First-principles data

chalcopyrite silver indium disulfide, Ga_{Ag} defect, on 1 of 8 sublattice sites | r2SCAN | a: 5.965 Å | c-axis lattice parameter: 11.28 Å | ⟨d⟩ from the doped site to its 4 NNs: 2.736 Å | ΔV_atom/V_atom: 1.834 %
trigonal platinum germanide Pt₂Ge (space group No. 157) | r2SCAN | a: 6.718 Å | c-axis lattice parameter: 3.564 Å
tetragonal tantalum vanadium oxide TaV₃O₁₀ (space group No. 115), N_{O} defect (next to 1 V), 10% N doping | r2SCAN+D3(BJ) | a: 6.639 Å | ΔV_atom/V_atom: -0.551 %
orthorhombic ScTeS (space group No. 63), I_{Te} defect, on 1 of 12 sublattice sites | r2SCAN | a: 3.986 Å | unit-cell edge length b: 14.71 Å | c-axis lattice parameter: 5.269 Å | ⟨d⟩ from the doped site to its 4 NNs: 3.038 Å | ΔV_atom/V_atom: 1.123 %
rhombohedral Sc-Au-Zn-Ga compound Sc₂Au₄ZnGa (space group No. 166) | r2SCAN | a: 4.630 Å | c-axis lattice parameter: 22.68 Å | ρ_calc: 11.98 g/cm³ | mean nearest-neighbour (NN) spacing: 2.807 Å | minimum interatomic distance: 2.784 Å
IrAu8 (space group I4/mmm) | r2SCAN | a: 8.649 Å | c-axis lattice parameter: 4.116 Å
monoclinic YInGeS₄ (space group No. 4), Sc_{Y} defect, on 1 of 4 sublattice sites | HSE06 | a: 6.451 Å | unit-cell edge length b: 6.668 Å | c-axis lattice parameter: 8.712 Å | ⟨d⟩ from the doped site to its 7 NNs: 2.738 Å | ΔV_atom/V_atom: -1.386 %
rhombohedral barium lanthanum yttrium telluride Ba₄La₃YTe₈ (space group No. 166) | r2SCAN | a: 9.380 Å | c-axis lattice parameter: 23.70 Å
Zr4SnSe5Te5 (space group P3m1), Sb substituting for Te (site 5 of 5), 1 in 15 | r2SCAN+D3(BJ) | a: 3.885 Å | c-axis lattice parameter: 32.51 Å | ⟨d⟩ from the doped site to its 3 NNs: 2.939 Å | ΔV_atom/V_atom: -0.416 %
tetragonal cadmium diarsenide (space group No. 98), Ag_{As} defect, on 1 of 16 sublattice sites | r2SCAN | a: 8.099 Å | c-axis lattice parameter: 4.671 Å | ⟨d⟩ from the doped site to its 4 NNs: 2.718 Å | ΔV_atom/V_atom: 0.398 %
RaPdO3 (space group P63mc), Cu substituting for Pd, 1 in 6 | r2SCAN | a: 5.853 Å | c-axis lattice parameter: 5.239 Å | ⟨d⟩ from the doped site to its 6 NNs: 1.956 Å | ΔV_atom/V_atom: -1.999 %
C15 TaCo₂ (space group No. 227), Ru_{Ta} defect, on 1 of 8 sublattice sites | r2SCAN | a: 6.726 Å | ⟨d⟩ from the doped site to its 16 NNs: 2.778 Å | ΔV_atom/V_atom: -1.271 %